[transition-state theory on rev-vdW-DF2//r2SCAN+rVV10] a-Si3N4 slab terminated by NH2 (4.3 nm⁻²) and NH (4.3 nm⁻²), reaction [C5H9O2]* + MoCl5 → Cl* + [C5H9O2]MoCl4 at a full inhibitor layer of pivalic acid (bound by tBuCOOH + NH2* → C5H9O2* + NH3; 3.4 per nm²), less one molecule per cell,, at a gas pressure of 10 Pa, in a 1.16 nm² simulation cell (remark: not checked against measurements; its edge-sharing tetrahedra may be unusually reactive; one patch of a glass that a learned potential made; the slab has a lower form; with estimated vibrations): log10(net TOF / s⁻¹) at 250 °C, without competing reactions = -20.3, log10(net TOF / s⁻¹) at 400 °C, without competing reactions = -16.3, log10(net TOF / s⁻¹) at 550 °C, without competing reactions = -13.7
[transition-state theory on optB88-vdW//r2SCAN+rVV10] bare tungsten(110), reaction APTES → C9H22NO3Si* + H* (by C-H scission; APTES = (3-aminopropyl)triethoxysilane), at a gas pressure of 10 Pa, in a 1.13 nm² simulation cell (remark: r2SCAN+rVV10 missed its lab check on sticking probabilities; with estimated vibrations): log10(net TOF / s⁻¹) at 150 °C, without competing reactions = 4.2, log10(net TOF / s⁻¹) at 250 °C, without competing reactions = 4.2, log10(net TOF / s⁻¹) at 350 °C, without competing reactions = 4.2, log10(net TOF / s⁻¹) at 450 °C, without competing reactions = 4.1
[transition-state theory on ωB97M-V//r2SCAN+rVV10] amorphous HfO2 with 6.7 OH per nm², reaction O-H* + Hf(NMe2)4 → O-Hf(NMe2)3* + HNMe2 (Hf(NMe2)4 = tetrakis(dimethylamido)hafnium) at a full inhibitor layer of benzenethiol (bound by PhSH + OH* → C6H5S* + H2O; 4.2 per nm²), less one molecule per cell,, 1.19 nm² cell, gas at 10 Pa (remark: not checked against measurements; a surface atom is drawn up, over an unknown barrier; from a constrained structure, not a true saddle; one patch of a glass that a learned potential made; the separated products may be too high; with estimated vibrations): log10(net TOF / s⁻¹) at 150 °C, without competing reactions = -13.1, log10(net TOF / s⁻¹) at 250 °C, without competing reactions = -11.6, log10(net TOF / s⁻¹) at 350 °C, without competing reactions = -10.6
[transition-state theory on r2SCAN+rVV10] bare ruthenium(0001), reaction Ru(tmm)(CO)3 → Ru(tmm)(CO)2* + CO* (Ru(tmm)(CO)3 = tricarbonyl(trimethylenemethane)ruthenium) at a full inhibitor layer of trimethoxy(propyl)silane (bound by Si(nPr)(OMe)3 → SiC6H15O3* + ½ H2; 1.9 per nm²), at a gas pressure of 10 Pa, in a 1.57 nm² simulation cell (remark: not checked against measurements; from a constrained structure, not a true saddle; the inhibitors move aside, over an unknown barrier; the top may be a constrained point on the way into the layer; with estimated vibrations): log10(net TOF / s⁻¹) at 150 °C, without competing reactions = -9.5, log10(net TOF / s⁻¹) at 250 °C, without competing reactions = -8.0, log10(net TOF / s⁻¹) at 350 °C, without competing reactions = -7.0
[transition-state theory on ωB97M-V//r2SCAN+rVV10] amorphous SiO2 with 4.1 OH per nm², reaction O-H* + Mo(NtBu)2(NMe2)2 → O-Mo(NtBu)2(NMe2)* + HNMe2 (Mo(NtBu)2(NMe2)2 = bis(tert-butylimido)bis(dimethylamido)molybdenum) at a full inhibitor layer of bis(dimethylamino)dimethylsilane (bound by SiMe2(NMe2)2 + H* → SiC4H12N* + C2H7N; 2.1 per nm²), less one molecule per cell,, 1.45 nm² cell, gas at 10 Pa (remark: not checked against measurements; from a constrained structure, not a true saddle; one patch of a glass that a learned potential made; the reference layer relaxed to a lower form; the slab has a lower form; with estimated vibrations): log10(net TOF / s⁻¹) at 150 °C, without competing reactions = -0.8, log10(net TOF / s⁻¹) at 250 °C, without competing reactions = -2.2, log10(net TOF / s⁻¹) at 350 °C, without competing reactions = -3.1
[transition-state theory on rev-vdW-DF2//r2SCAN+rVV10] amorphous TiO2 with 4.1×10¹⁴ OH/cm², reaction O-H* + MoO2Cl2 → O-MoO2Cl* + HCl at a full inhibitor layer of aniline (bound by aniline + OH* → C6H6N* + H2O; 2.7 per nm²), at a gas pressure of 10 Pa, in a 1.46 nm² simulation cell (remark: not checked against measurements; one patch of a glass that a learned potential made; with estimated vibrations): log10(net TOF / s⁻¹) at 250 °C, without competing reactions = 4.2, log10(net TOF / s⁻¹) at 400 °C, without competing reactions = 4.1, log10(net TOF / s⁻¹) at 550 °C, without competing reactions = 3.8
[transition-state theory on rev-vdW-DF2//r2SCAN+rVV10] amorphous MoO3 slab with a surface OH density of 4.1 per nm², modeling the native oxide on molybdenum, reaction [C6H6N]* + MoCl5 → Cl* + [C6H6N]MoCl4 at a full inhibitor layer of aniline (bound by aniline + OH* → C6H6N* + H2O; 2.7 per nm²), less one molecule per cell,, at a gas pressure of 10 Pa, in a 1.46 nm² simulation cell (remark: not checked against measurements; a structure isn't fully relaxed; an inhibitor lifts off the surface, over an unknown barrier; from a constrained structure, not a true saddle; its electronic state is in doubt; one patch of a glass that a learned potential made; with estimated vibrations): log10(net TOF / s⁻¹) at 250 °C, without competing reactions = 2.5, log10(net TOF / s⁻¹) at 400 °C, without competing reactions = 2.9, log10(net TOF / s⁻¹) at 550 °C, without competing reactions = 2.4
[transition-state theory on r2SCAN+rVV10] bare molybdenum(110), reaction Mo(CO)6 → Mo(CO)5* + CO* at a full inhibitor layer of trimethoxy(propyl)silane (bound by Si(nPr)(OMe)3 → SiC5H13O2* + CH2O* + ½ H2; 2.0 per nm²), less one molecule per cell,, at a gas pressure of 10 Pa, in a 1.54 nm² simulation cell (remark: not checked against measurements; from a constrained structure, not a true saddle; the inhibitors move aside, over an unknown barrier; with estimated vibrations): log10(net TOF / s⁻¹) at 150 °C, without competing reactions = 4.2, log10(net TOF / s⁻¹) at 250 °C, without competing reactions = 4.1, log10(net TOF / s⁻¹) at 350 °C, without competing reactions = 4.1
[transition-state theory on rev-vdW-DF2//r2SCAN+rVV10] bare Cu(110), reaction Hf(NMe2)4 → Hf(NMe2)3* + NMe2* (Hf(NMe2)4 = tetrakis(dimethylamido)hafnium) at a full inhibitor layer of butanethiol (bound by BuSH → C4H9S* + ½ H2; 5.6 per nm²), less one molecule per cell,, 1.08 nm² cell, gas at 10 Pa (remark: not checked against measurements; a surface atom is drawn up, over an unknown barrier; from a constrained structure, not a true saddle; the final products' energy is unknown; the inhibitors move aside, over an unknown barrier; with estimated vibrations): log10(net TOF / s⁻¹) at 150 °C, without competing reactions = -42.6, log10(net TOF / s⁻¹) at 250 °C, without competing reactions = -35.5, log10(net TOF / s⁻¹) at 350 °C, without competing reactions = -30.7
[transition-state theory on ωB97M-V//r2SCAN+rVV10] amorphous Al2O3 with 7.2 OH per nm², reaction Mo(CO)6 → Mo(CO)5* + CO at a full inhibitor layer of pivalic acid (bound by tBuCOOH + OH* → C5H9O2* + H2O; 3.6 per nm²), less one molecule per cell,, 1.11 nm² cell, gas at 10 Pa (remark: not checked against measurements; one patch of a glass that a learned potential made; the slab has a lower form; with estimated vibrations): log10(net TOF / s⁻¹) at 150 °C, without competing reactions = -14.9, log10(net TOF / s⁻¹) at 250 °C, without competing reactions = -12.1, log10(net TOF / s⁻¹) at 350 °C, without competing reactions = -10.2
[transition-state theory on rev-vdW-DF2//r2SCAN+rVV10] bare (100) face of TiN, reaction C5H7O2* + H2O → Hacac + OH* at a full inhibitor layer of acetylacetone (enol) (bound by Hacac → C5H7O2* + ½ H2; 3.4 per nm²), at a gas pressure of 10 Pa, in a 1.78 nm² simulation cell (remark: r2SCAN+rVV10 missed its lab check on layers' densities and losses; no saddle was found): log10(net TOF / s⁻¹) at 150 °C, without competing reactions = -0.4, log10(net TOF / s⁻¹) at 250 °C, without competing reactions = 1.0, log10(net TOF / s⁻¹) at 350 °C, without competing reactions = 1.4, log10(net TOF / s⁻¹) at 450 °C, without competing reactions = 1.5